First-principles data

anatase O₂Ti was studied in HSEsol, where its highest phonon at Γ with LO-TO splitting equals 901 cm⁻¹.